We ran DFT-PBE on the (111) surface of Mo in Im-3m (4.5 Å film) (remark: doubtful) and found that its D(E) averaged from about 0.2 eV below to about 0.2 eV above E$_F$ is 0.695 states/eV per atom.

When the neutral S vacancy in orthorhombic silicon(IV) sulfide (36-atom cell, S-rich) is calculated with DFT (LDA) (remark: doubtful: it includes the strain energy of another functional's geometry), the formation energy is 2.50 eV.